Relaxed structures from a DFT study of H2 adsorbed on Ru/Si-terminated CsCl-type RuSi(110) precovered with 15.4 F per nm²

They can include metastable forms and reference structures, such as a clean host or a free molecule. Learned potentials proposed many of the starting structures, and made any amorphous part.

A slab (F15H2Ru32Si32), relaxed in rev-vdW-DF2 with the first 32 atoms held:
81
Lattice="10.1525 0 0 -3.3842 9.5719 0 0 0 25" pbc="T T F"
Ru 0.846 1.196 6
Si 3.384 1.196 6
Ru 5.922 1.196 6
Si 8.46 1.196 6
Si 0 3.59 6
Ru 2.538 3.59 6
Si 5.076 3.59 6
Ru 7.614 3.59 6
Ru -0.846 5.982 6
Si 1.692 5.982 6
Ru 4.23 5.982 6
Si 6.768 5.982 6
Si -1.692 8.375 6
Ru 0.846 8.375 6
Si 3.384 8.375 6
Ru 5.922 8.375 6
Si 0 0 8.072
Ru 2.538 0 8.072
Si 5.076 0 8.072
Ru 7.614 0 8.072
Ru -0.846 2.393 8.072
Si 1.692 2.393 8.072
Ru 4.23 2.393 8.072
Si 6.768 2.393 8.072
Si -1.692 4.786 8.072
Ru 0.846 4.786 8.072
Si 3.384 4.786 8.072
Ru 5.922 4.786 8.072
Ru -2.538 7.179 8.072
Si 0 7.179 8.072
Ru 2.538 7.179 8.072
Si 5.076 7.179 8.072
Ru 0.871 1.195 10.035
Ru 2.516 3.555 10.04
Ru 7.575 3.554 9.975
Ru -0.837 6.011 9.964
Ru 5.928 1.182 10.079
Si 8.519 1.153 10.107
Si -0.096 3.585 10.124
Si 1.713 5.921 10.117
Si 6.843 5.88 10.125
Ru 4.221 6.031 10.096
Ru 5.928 8.324 10.107
Ru 0.804 8.377 10.086
Si 3.434 1.169 10.23
Si 4.984 3.596 10.233
Si -1.736 8.401 10.273
Si 3.284 8.387 10.368
Ru 0.702 4.796 11.924
Ru 9.177 2.457 11.991
Si 5.429 7.001 12.047
Ru 7.759 0.124 12.055
Ru 6.035 4.663 12.073
Ru 2.373 6.949 12.072
Si 6.647 2.294 12.225
Ru 4.141 2.509 12.213
Ru -2.322 6.848 12.187
Ru 2.432 0.104 12.294
Si 1.677 2.481 12.283
Si -0.028 7.457 12.282
Si -1.635 4.639 13.12
F 4.701 7.737 13.373
F 6.961 1.605 13.732
F 2.916 5.54 13.703
H 7.216 7.391 13.671
F 2.184 9.093 13.669
F 1.409 3.143 13.801
F 0.762 7.123 13.75
F 9.711 0.958 13.915
Si 3.913 4.224 13.898
H -2.326 6.705 13.869
Si 4.06 0.09 14.008
F -0.345 4.963 14.118
Si 1.068 0.333 14.281
F 5.264 5.095 14.279
F 4.511 1.629 14.378
F 7.605 4.122 14.376
F -2.79 8.628 15.142
F 3.488 3.761 15.355
F 1.594 1.276 15.455
F 0.389 9.075 15.463

A slab (F15H2Ru32Si32), relaxed in rev-vdW-DF2 with the first 32 atoms held:
81
Lattice="10.1525 0 0 -3.3842 9.5719 0 0 0 25" pbc="T T F"
Ru 0.846 1.196 6
Si 3.384 1.196 6
Ru 5.922 1.196 6
Si 8.46 1.196 6
Si 0 3.59 6
Ru 2.538 3.59 6
Si 5.076 3.59 6
Ru 7.614 3.59 6
Ru -0.846 5.982 6
Si 1.692 5.982 6
Ru 4.23 5.982 6
Si 6.768 5.982 6
Si -1.692 8.375 6
Ru 0.846 8.375 6
Si 3.384 8.375 6
Ru 5.922 8.375 6
Si 0 0 8.072
Ru 2.538 0 8.072
Si 5.076 0 8.072
Ru 7.614 0 8.072
Ru -0.846 2.393 8.072
Si 1.692 2.393 8.072
Ru 4.23 2.393 8.072
Si 6.768 2.393 8.072
Si -1.692 4.786 8.072
Ru 0.846 4.786 8.072
Si 3.384 4.786 8.072
Ru 5.922 4.786 8.072
Ru -2.538 7.179 8.072
Si 0 7.179 8.072
Ru 2.538 7.179 8.072
Si 5.076 7.179 8.072
Ru 5.932 1.247 9.967
Ru 7.591 3.585 9.968
Ru -0.842 5.975 10.006
Ru 5.916 8.347 10.025
Ru 0.866 8.383 10.05
Ru 0.818 1.18 10.067
Ru 2.52 3.503 10.075
Si -0.016 3.648 10.129
Ru 4.202 5.966 10.056
Si 3.39 8.464 10.106
Si 3.339 1.115 10.161
Si 8.459 1.124 10.229
Si 5.053 3.662 10.194
Si 6.746 5.926 10.169
Si 1.673 6.023 10.244
Si -1.696 8.364 10.278
Ru 7.18 0.282 12.045
Ru 2.858 7.278 11.96
Ru 4.415 2.147 12.074
Ru 9.137 2.466 12.065
Ru 0.834 4.777 12.075
Ru -2.339 6.965 12.101
Ru 2.467 0.052 12.217
Ru 6.084 4.686 12.223
Si 1.522 2.413 12.287
Si -1.586 4.754 12.757
Si 6.768 2.507 12.964
F 2.83 4.974 13.288
Si 4.167 3.969 13.483
F 0.816 6.773 13.546
Si -0.599 7.651 13.523
Si 4.192 0.563 13.793
F 1.764 2.737 13.906
F 4.24 7.006 13.896
F 6.617 7.605 13.888
F 0.703 0.344 14.036
Si 5.704 6.235 13.968
F 2.1 9.13 14.001
Si 9.481 1.258 14.078
F 8.346 0.077 14.239
F -1.268 4.82 14.364
F 6.752 2.388 14.586
F 4.124 3.813 15.066
F -0.915 7.698 15.085
F 3.805 0.884 15.301
F -0.615 1.939 15.507
F 5.892 5.872 15.501
H 0.933 4.943 16.077
H 1.669 5.067 16.165

A slab (F15H2Ru32Si32), relaxed in rev-vdW-DF2 with the first 32 atoms held:
81
Lattice="10.1525 0 0 -3.3842 9.5719 0 0 0 25" pbc="T T F"
Ru 0.846 1.196 6
Si 3.384 1.196 6
Ru 5.922 1.196 6
Si 8.46 1.196 6
Si 0 3.59 6
Ru 2.538 3.59 6
Si 5.076 3.59 6
Ru 7.614 3.59 6
Ru -0.846 5.982 6
Si 1.692 5.982 6
Ru 4.23 5.982 6
Si 6.768 5.982 6
Si -1.692 8.375 6
Ru 0.846 8.375 6
Si 3.384 8.375 6
Ru 5.922 8.375 6
Si 0 0 8.072
Ru 2.538 0 8.072
Si 5.076 0 8.072
Ru 7.614 0 8.072
Ru -0.846 2.393 8.072
Si 1.692 2.393 8.072
Ru 4.23 2.393 8.072
Si 6.768 2.393 8.072
Si -1.692 4.786 8.072
Ru 0.846 4.786 8.072
Si 3.384 4.786 8.072
Ru 5.922 4.786 8.072
Ru -2.538 7.179 8.072
Si 0 7.179 8.072
Ru 2.538 7.179 8.072
Si 5.076 7.179 8.072
Ru 0.901 1.242 10.044
Ru 5.918 1.214 10.043
Ru 2.521 3.599 10.024
Ru 7.619 3.576 9.979
Ru -0.879 5.978 9.954
Ru 4.235 6.032 10.045
Ru 5.969 8.408 10.04
Si -0.037 3.631 10.15
Si 1.628 5.974 10.073
Ru 0.834 8.362 10.086
Si 3.412 1.156 10.214
Si 8.464 1.171 10.155
Si 5.113 3.706 10.185
Si 6.754 6.008 10.232
Si 3.367 8.442 10.301
Si -1.679 8.489 10.291
Ru 2.595 6.879 11.924
Ru 9.284 2.39 11.993
Ru 0.708 4.925 11.956
Ru 7.618 0.124 12.09
Ru 4.232 2.55 12.107
Ru 6.223 4.679 12.138
Ru -2.117 7.065 12.178
Si 1.742 2.659 12.258
Ru 2.383 0.219 12.447
Si 6.629 2.321 12.401
Si -1.578 4.741 12.751
F 5.072 8.09 13.545
F 2.312 9.309 13.46
Si 4.37 0.766 13.609
F 3.388 5.507 13.666
F 0.949 7.065 13.741
Si -0.546 7.805 13.719
F 1.52 3.415 13.792
Si 4.085 4.005 13.948
Si 6.573 7.439 13.894
F 7.04 2.064 13.994
F -0.343 1.554 14.099
Si 1.084 0.734 14.294
F 5.603 4.55 14.332
F -1.44 4.474 14.354
F 6.966 8.94 14.905
F 4.401 0.887 15.202
F 6.289 6.682 15.257
F -0.777 7.803 15.311
F 3.557 3.662 15.406
F 1.612 1.268 15.684
H 7.13 3.371 16.598
H 6.59 3.068 17.023

A slab (F15H2Ru32Si32), relaxed in rev-vdW-DF2 with the first 32 atoms held:
81
Lattice="10.1525 0 0 -3.3842 9.5719 0 0 0 25" pbc="T T F"
Ru 0.846 1.196 6
Si 3.384 1.196 6
Ru 5.922 1.196 6
Si 8.46 1.196 6
Si 0 3.59 6
Ru 2.538 3.59 6
Si 5.076 3.59 6
Ru 7.614 3.59 6
Ru -0.846 5.982 6
Si 1.692 5.982 6
Ru 4.23 5.982 6
Si 6.768 5.982 6
Si -1.692 8.375 6
Ru 0.846 8.375 6
Si 3.384 8.375 6
Ru 5.922 8.375 6
Si 0 0 8.072
Ru 2.538 0 8.072
Si 5.076 0 8.072
Ru 7.614 0 8.072
Ru -0.846 2.393 8.072
Si 1.692 2.393 8.072
Ru 4.23 2.393 8.072
Si 6.768 2.393 8.072
Si -1.692 4.786 8.072
Ru 0.846 4.786 8.072
Si 3.384 4.786 8.072
Ru 5.922 4.786 8.072
Ru -2.538 7.179 8.072
Si 0 7.179 8.072
Ru 2.538 7.179 8.072
Si 5.076 7.179 8.072
Ru 0.848 1.196 10.011
Ru 2.516 3.568 10.04
Ru 7.597 3.582 9.998
Ru 5.925 1.214 10.061
Si 8.523 1.173 10.105
Si -0.08 3.61 10.094
Ru -0.801 6.022 10.093
Ru 4.224 5.991 10.069
Ru 0.814 8.35 10.104
Ru 5.923 8.289 10.079
Si 3.303 8.432 10.107
Si 3.41 1.116 10.215
Si 5.004 3.609 10.159
Si 6.831 5.883 10.223
Si -1.807 8.399 10.195
Si 1.777 5.935 10.335
Ru 7.695 0.011 11.912
Ru 9.25 2.41 11.947
Ru 0.747 4.586 12.023
Ru 4.223 2.458 12.086
Ru 6.007 4.619 12.139
Si 5.14 6.985 12.124
Si -0.252 7.407 12.052
Ru 2.666 7.401 12.065
Ru 2.296 0.06 12.243
Si 6.814 2.342 12.242
Si 1.861 2.409 12.236
Ru 7.555 7.079 12.29
F 0.589 6.566 13.259
Si 7.757 5.137 13.63
F 4.352 7.113 13.61
H 6.664 7.513 13.55
F 6.578 1.636 13.733
F 1.499 3.218 13.719
F -0.925 4.388 13.724
F 2.787 5.231 13.702
H -1.747 6.853 13.68
F 1.873 8.807 13.692
F 5.606 9.252 13.653
Si 0.463 0.168 13.812
Si 3.725 3.913 13.961
F -0.188 1.679 14.105
Si 0.347 9.391 14.118
F 5.132 4.719 14.296
F 4.166 1.08 14.996
F 7.455 5.186 15.193
F -0.057 8.295 15.215
F -2.66 9.24 15.305
F 3.353 3.477 15.444

A slab (F15H2Ru32Si32), relaxed in rev-vdW-DF2 with the first 32 atoms held:
81
Lattice="10.1525 0 0 -3.3842 9.5719 0 0 0 25" pbc="T T F"
Ru 0.846 1.196 6
Si 3.384 1.196 6
Ru 5.922 1.196 6
Si 8.46 1.196 6
Si 0 3.59 6
Ru 2.538 3.59 6
Si 5.076 3.59 6
Ru 7.614 3.59 6
Ru -0.846 5.982 6
Si 1.692 5.982 6
Ru 4.23 5.982 6
Si 6.768 5.982 6
Si -1.692 8.375 6
Ru 0.846 8.375 6
Si 3.384 8.375 6
Ru 5.922 8.375 6
Si 0 0 8.072
Ru 2.538 0 8.072
Si 5.076 0 8.072
Ru 7.614 0 8.072
Ru -0.846 2.393 8.072
Si 1.692 2.393 8.072
Ru 4.23 2.393 8.072
Si 6.768 2.393 8.072
Si -1.692 4.786 8.072
Ru 0.846 4.786 8.072
Si 3.384 4.786 8.072
Ru 5.922 4.786 8.072
Ru -2.538 7.179 8.072
Si 0 7.179 8.072
Ru 2.538 7.179 8.072
Si 5.076 7.179 8.072
Ru 0.858 1.193 10.005
Ru 2.531 3.566 10.022
Ru 7.604 3.555 9.972
Ru -0.84 6.009 9.982
Ru 5.927 1.186 10.081
Si 8.531 1.203 10.122
Si -0.051 3.601 10.145
Si 1.737 5.949 10.112
Si 6.878 5.896 10.128
Ru 4.206 6.023 10.086
Ru 5.916 8.313 10.11
Ru 0.794 8.382 10.089
Si 3.428 1.193 10.228
Si 5.009 3.608 10.21
Si -1.748 8.391 10.285
Si 3.288 8.421 10.358
Ru 0.829 4.818 11.945
Ru 7.823 0.152 12.048
Ru 9.225 2.519 12.032
Ru 6.094 4.66 12.045
Si 5.427 6.942 12.008
Ru 2.364 7.024 12.096
Si 6.691 2.283 12.216
Ru 4.179 2.554 12.19
Ru -2.305 6.896 12.244
Ru 2.377 0.165 12.251
Si -0.022 7.508 12.343
Si 1.763 2.59 12.446
Si -1.571 4.687 13.121
F 4.354 7.366 13.234
F 5.949 9.112 13.583
F 6.984 1.582 13.727
F 2.093 9.12 13.685
F 2.802 5.421 13.815
H 7.135 7.184 13.809
Si 0.628 0.346 13.869
F 0.656 7.188 13.854
Si 3.975 0.154 14.019
Si 3.903 4.201 13.966
H -2.176 6.917 13.975
F -0.281 1.723 14.145
F 1.74 3.002 14.075
F -0.2 4.912 14.062
F 5.27 5.118 14.187
F 4.512 1.675 14.36
F 7.693 4.233 14.417
F -2.487 9.427 15.361
F 3.716 3.781 15.487
F 0.276 9.218 15.493

A slab (F15H2Ru32Si32), relaxed in rev-vdW-DF2 with the first 32 atoms held:
81
Lattice="10.1525 0 0 -3.3842 9.5719 0 0 0 25" pbc="T T F"
Ru 0.846 1.196 6
Si 3.384 1.196 6
Ru 5.922 1.196 6
Si 8.46 1.196 6
Si 0 3.59 6
Ru 2.538 3.59 6
Si 5.076 3.59 6
Ru 7.614 3.59 6
Ru -0.846 5.982 6
Si 1.692 5.982 6
Ru 4.23 5.982 6
Si 6.768 5.982 6
Si -1.692 8.375 6
Ru 0.846 8.375 6
Si 3.384 8.375 6
Ru 5.922 8.375 6
Si 0 0 8.072
Ru 2.538 0 8.072
Si 5.076 0 8.072
Ru 7.614 0 8.072
Ru -0.846 2.393 8.072
Si 1.692 2.393 8.072
Ru 4.23 2.393 8.072
Si 6.768 2.393 8.072
Si -1.692 4.786 8.072
Ru 0.846 4.786 8.072
Si 3.384 4.786 8.072
Ru 5.922 4.786 8.072
Ru -2.538 7.179 8.072
Si 0 7.179 8.072
Ru 2.538 7.179 8.072
Si 5.076 7.179 8.072
Ru 0.884 1.187 9.915
Ru 2.551 3.538 9.995
Si 1.682 5.906 10.033
Ru 4.22 5.989 10.024
Ru 0.82 8.35 10.04
Ru 5.917 8.413 9.998
Ru 5.945 1.238 10.059
Ru -0.941 5.92 10.094
Si 3.394 1.129 10.191
Si 8.441 1.139 10.152
Si 0.026 3.561 10.177
Si 5.084 3.603 10.172
Si 6.693 6.05 10.192
Si 3.31 8.316 10.227
Si -1.692 8.352 10.199
Ru 7.744 3.508 10.591
Ru 1.041 4.655 11.94
Ru 2.367 6.891 11.943
Ru -0.313 1.84 12.03
Ru 4.098 2.523 12.13
Ru 5.748 4.868 12.146
Ru 4.266 9.514 12.052
Ru 2.264 0.146 12.161
Ru 7.424 7.318 12.219
Si 7.35 2.204 12.547
Si 8.178 5.112 12.595
Si 1.856 2.482 12.894
F 2.157 9.256 13.331
Si -3.32 9.415 13.444
Si 4.124 0.545 13.481
F -0.56 4.828 13.457
F 0.638 7.098 13.503
F 4.03 7.398 13.542
F 6.082 2.206 13.621
Si 5.571 6.734 13.58
Si -0.876 7.791 13.589
Si 4.007 4.297 13.675
F 8.459 2.413 13.803
F 2.659 5.229 13.912
F 7.303 4.577 13.954
F 5.247 9.395 14.081
F 1.652 2.717 14.49
F 0.683 0.117 14.907
F 4.103 0.743 15.061
F 4.433 3.999 15.181
F 5.744 6.653 15.164
F -1.017 7.669 15.172
H 7.338 0.857 16.319
H 6.606 1.01 16.391

A slab (F15H2Ru32Si32), relaxed in rev-vdW-DF2 with the first 32 atoms held:
81
Lattice="10.1525 0 0 -3.3842 9.5719 0 0 0 22.5" pbc="T T F"
Ru 0.846 1.196 6
Si 3.384 1.196 6
Ru 5.922 1.196 6
Si 8.46 1.196 6
Si 0 3.59 6
Ru 2.538 3.59 6
Si 5.076 3.59 6
Ru 7.614 3.59 6
Ru -0.846 5.982 6
Si 1.692 5.982 6
Ru 4.23 5.982 6
Si 6.768 5.982 6
Si -1.692 8.375 6
Ru 0.846 8.375 6
Si 3.384 8.375 6
Ru 5.922 8.375 6
Si 0 0 8.072
Ru 2.538 0 8.072
Si 5.076 0 8.072
Ru 7.614 0 8.072
Ru -0.846 2.393 8.072
Si 1.692 2.393 8.072
Ru 4.23 2.393 8.072
Si 6.768 2.393 8.072
Si -1.692 4.786 8.072
Ru 0.846 4.786 8.072
Si 3.384 4.786 8.072
Ru 5.922 4.786 8.072
Ru -2.538 7.179 8.072
Si 0 7.179 8.072
Ru 2.538 7.179 8.072
Si 5.076 7.179 8.072
Ru 0.863 1.188 10.015
Ru 2.5 3.547 10.041
Ru 7.565 3.565 9.991
Ru -0.818 5.988 9.998
Ru 4.24 5.97 10.015
Ru 5.918 1.193 10.071
Si 8.514 1.158 10.126
Si -0.089 3.587 10.14
Ru 5.894 8.329 10.081
Ru 0.805 8.35 10.115
Si 3.443 1.161 10.209
Si 4.997 3.611 10.214
Si 1.736 5.905 10.17
Si 6.843 5.935 10.175
Si -1.787 8.381 10.27
Si 3.302 8.383 10.253
Ru 7.658 0.066 12
Ru 9.217 2.401 12.001
Ru 0.742 4.74 11.974
Ru 2.549 7 12.031
Ru 5.984 4.747 12.091
Si 5.124 7.136 12.085
Si 6.679 2.376 12.156
Ru 4.171 2.536 12.183
Ru -2.413 6.947 12.157
Si -0.13 7.46 12.212
Ru 2.417 0.126 12.253
Si 1.751 2.465 12.258
Si 8.428 4.617 12.973
F 6.917 1.581 13.628
F 0.798 7.085 13.57
F 5.033 7.84 13.605
F 2.168 9.076 13.63
F 1.42 3.237 13.741
F 2.954 5.557 13.718
F 9.718 1.119 13.905
Si 3.901 4.199 13.906
F -0.417 5.044 13.949
Si 4.045 0.084 13.971
Si 1.037 0.367 14.192
F 7.678 3.951 14.278
F 5.294 5.012 14.296
F 4.507 1.596 14.404
H 7.221 6.328 14.667
H -2.211 6.557 14.728
F -2.88 8.644 14.954
F 1.616 1.254 15.389
F 3.458 3.753 15.363
F 0.356 8.984 15.385

A slab (F15Ru32Si32), relaxed in rev-vdW-DF2 with the first 32 atoms held:
79
Lattice="10.1525 0 0 -3.3842 9.5719 0 0 0 25" pbc="T T F"
Ru 0.846 1.196 6
Si 3.384 1.196 6
Ru 5.922 1.196 6
Si 8.46 1.196 6
Si 0 3.59 6
Ru 2.538 3.59 6
Si 5.076 3.59 6
Ru 7.614 3.59 6
Ru -0.846 5.982 6
Si 1.692 5.982 6
Ru 4.23 5.982 6
Si 6.768 5.982 6
Si -1.692 8.375 6
Ru 0.846 8.375 6
Si 3.384 8.375 6
Ru 5.922 8.375 6
Si 0 0 8.072
Ru 2.538 0 8.072
Si 5.076 0 8.072
Ru 7.614 0 8.072
Ru -0.846 2.393 8.072
Si 1.692 2.393 8.072
Ru 4.23 2.393 8.072
Si 6.768 2.393 8.072
Si -1.692 4.786 8.072
Ru 0.846 4.786 8.072
Si 3.384 4.786 8.072
Ru 5.922 4.786 8.072
Ru -2.538 7.179 8.072
Si 0 7.179 8.072
Ru 2.538 7.179 8.072
Si 5.076 7.179 8.072
Ru 7.58 3.581 9.95
Ru 2.552 3.608 10.012
Ru -0.808 6.003 9.991
Ru 0.836 8.385 10.03
Ru 0.872 1.248 10.085
Ru 5.925 1.232 10.083
Si 8.542 1.227 10.111
Si 0.007 3.653 10.111
Ru 4.256 6.021 10.115
Ru 5.915 8.364 10.091
Si 3.432 1.181 10.18
Si 5.004 3.635 10.247
Si 6.875 5.914 10.161
Si 1.768 5.998 10.208
Si -1.718 8.38 10.196
Si 3.378 8.531 10.245
Ru 7.882 0.201 12.042
Ru 9.057 2.745 11.957
Ru 0.881 4.742 11.995
Ru 2.546 7.346 12.015
Ru 6.139 4.598 12.114
Si 5.419 6.913 12.058
Ru -2.329 6.989 12.133
Ru 4.077 2.475 12.193
Ru -0.866 9.526 12.201
Si 1.604 2.209 12.336
Si 6.579 2.231 12.291
Si 0.103 7.234 12.355
Si 8.424 4.855 13.233
F 4.575 7.378 13.419
F 9.511 0.008 13.622
F 2.677 5.389 13.619
F 2.142 8.911 13.741
F 6.962 1.526 13.776
F 0.745 2.337 13.77
Si 3.684 4.101 13.864
Si -2.424 9.226 13.941
F -0.224 4.755 13.984
F 0.44 7.081 13.984
Si 0.638 9.568 14.028
F 4.52 1.546 14.325
F -2.645 7.626 14.337
F 5.036 4.861 14.364
F 7.635 4.705 14.64
F 3.059 3.536 15.215
F 1.093 0.282 15.395
F 0.339 9.133 15.528
